| formula | space group | method | result |
|---|---|---|---|
| CoIr5Ni3 | P31m | r2SCAN | mass per unit volume 17.16 g/cc; avg. NN distance r_NN 2.558 Å; a 4.588 Å; c 6.349 Å; average bond length from Ir to its 12 closest atoms 2.642 Å; average bond length from Co to its 12 closest atoms 2.628 Å |
| CsRhTe2 | R-3m | r2SCAN | mass per unit volume 6.552 g/cc; avg. NN distance r_NN 2.975 Å; a 4.161 Å; c 24.90 Å; mean bond length between the Cs site and its 6 nearest neighbours 3.753 Å |
| YGa3N4 | Pmm2 | r2SCAN | mass per unit volume 5.720 g/cc; avg. NN distance r_NN 1.988 Å; a 3.313 Å; b-axis lattice constant 6.786 Å; c 4.573 Å; mean bond length between the Y site and its 4 nearest neighbours 2.218 Å |
| Cd4Mg2Se5Te | Cm | HSE06 | mass per unit volume 4.834 g/cc; avg. NN distance r_NN 2.629 Å; a 16.07 Å; b-axis lattice constant 4.367 Å; c 10.37 Å; conventional unit cell angle β 105.5 degrees |